Calculated properties

When the CaZnAs(010) surface (space group C2/m, #12) (10.5 Å thick film) is calculated with HSE06, the calculated Eg is 0.87 eV.
When Hf5CdSi4 (space group P1, #1) (pair in the close arrangement) is calculated with r²SCAN (remark: doubtful), the pair binding energy (negative = bound) is 1.486 eV.
When the PbSn4S5(100) surface (space group I4, #79) (18.3 Å thick film) is calculated with HISS, the calculated smallest direct gap is 1.757 eV.
When the Cs2AgAuCl2Br4(100) surface (space group I4/mmm, #139) (3.8 Å thick film) is calculated with HSEsol, the electron affinity χ is 4.76 eV.
We ran PBEsol on the SrGeF(11-20) surface (space group R-3m, #166) (4.1 Å thick film) and found that its surface energy γ is 0.61 J/m^2.
When SrMgPtGa2 (space group C2, #5) is calculated with r²SCAN, the density of states N(E) averaged over approximately EF ± 0.4 eV is 0.465 states/eV per atom.
We ran HSE06 on the GdCu2Ge2(100) surface (space group I4/mmm, #139) (4.0 Å thick film) (remark: doubtful: it includes the strain energy of another functional's geometry) and found that its surface energy γ is 1.42 J/m^2.
When the point defect V_Zn× in MgLaZnIn2 (space group I-4m2, #119) (25-atom simulation cell, with respect to the elemental phases) is calculated with PET-OMat-S (machine-learned potential), the energy of formation is 1.00 eV.
We ran HSE06 on the point defect Co_Fe (3-fold site) in Fe5B2Si (space group I4/mcm, #140) (substitution level 1/20) (remark: doubtful: it includes the strain energy of another functional's geometry) and found that its ΔE_sub is -0.01 eV.
We ran r²SCAN on the point defect Mn_W in WFe2Ni (space group I-4m2, #119) (substitution level 1/8) and found that its density of states N(E) averaged over approximately EF ± 0.4 eV is 0.724 states/eV per atom, its electron spin polarization in an energy window around EF is -27.32 %, its total spin magnetic moment of the cell is 32.5 Bohr magnetons and its maximum local spin moment is 3.278 Bohr magnetons.
When FeRu2Co5Ni2 (space group Cm, #8) is calculated with MACE-MPA-0 (machine-learned potential), the ΔHf is 0.09 eV atom⁻¹.
We ran v2-sregTM on Ca3AuAl3Ge2 (space group P31m, #157) and found that its density of states N(E) averaged over approximately EF ± 0.4 eV is 0.209 states/eV per atom.
We ran r²SCAN on Pt substituting for Si in A15 Mo3Si (space group Pm-3n) (1 in 8) and found that its density of states N(E) averaged over approximately EF ± 0.4 eV is 0.482 states/eV per atom.
When Cs5H4Br (space group C2/m, #12) is calculated with HSE06, the ΔHf is -0.52 eV atom⁻¹.
We ran r2SCAN+D3(BJ) on Ag substituting for K in KCuS (space group P63/mmc) (1 in 8) and found that its ΔE_sub is 2.56 eV.
We ran r²SCAN on MnAuO3 (space group P21/m, #11) (remark: not the ground state) and found that its magnetization M is 0.80 μ_B/atom.
When Sc3GeTe2 (space group C2/c) is calculated with PBEsol, the density of states N(E) averaged over approximately EF ± 0.4 eV is 0.388 states/eV per atom.
We ran mBEEF on Ba3MgO (space group Pm-3m, #221) and found that its calculated Eg is 0.00 eV.
We ran LDA on the Hf2Zn3(001) surface (space group Cmcm, #63) (8.4 Å thick film) and found that its workfunction is 4.53 eV.
When the point defect Al_C× (site 1 of 2) in Zr3W3Al2C4 (space group P-3m1, #164) (48 atoms per supercell) is calculated with HSE06, the density of states N(E) averaged over approximately EF ± 0.4 eV is 0.294 states/eV per atom.
We ran HSE06 on La3TiAlS7 (space group P63, #173) and found that its ΔHf is -2.09 eV atom⁻¹.
We ran r²SCAN on Al5Ga3P4As4 (space group Cm, #8) and found that its electron effective mass is 0.24 m_e.
We ran r²SCAN on Ag2HgSnSeSTe2 (space group Cm, #8) and found that its calculated Eg is 0.00 eV.
When a neutral Cu-on-Pd antisite in La5PdCu2 (space group Fmmm) (32-atom cell) is calculated with PBEsol, the density of states N(E) averaged over approximately EF ± 0.4 eV is 1.261 states/eV per atom.